Computed values

Formula  Symmetry  Case  Functional  Result
cubic SrZrO3  Pm-3m  -  PBE0  clamped-ion dielectric permittivity ε(∞) 3.97; lowest optical phonon frequency ω<sub>opt</sub>(Γ) -62 cm-1; highest phonon frequency at Γ with the non-analytical term correction 771 cm-1
Sr<sub>2</sub>Ni<sub>10</sub>H  Cmmm, no. 65  -  r2SCAN  shear modulus 61 GPa; modulus of elasticity 157 GPa
DyZrSn  P4/nmm, no. 129  -  r2SCAN  shear modulus 37 GPa; modulus of elasticity 97 GPa
BaAgBiSe<sub>3</sub>  Cmcm, no. 63  -  r2SCAN+rVV10  shear modulus 23 GPa; modulus of elasticity 60 GPa
KNi2In9  P6/mmm  -  PBEsol  calculated density 7.01 g/cm3; E<sub>compound</sub> − E<sub>competing</sub> phases 7 meV per atom; density of states at the Fermi energy 0.33 per eV per atom
Sc<sub>5</sub>Si<sub>6</sub>  Cmmm, no. 65  -  anisotropic Eliashberg theory in r2SCAN  anisotropic Migdal–Eliashberg critical temperature T<sub>c</sub> (r²SCAN, SOC-corrected where applicable) 0.0 K
Ta2Te  P4/nmm  -  r2SCAN+rVV10  net magnetic moment μ 0.00 Bohr magnetons per atom
Y<sub>2</sub>Ge<sub>2</sub>O<sub>7</sub> (yttrium pyrogermanate)  P-1, no. 2  (010) face  r2SCAN  surface energy σ 0.82 J m-2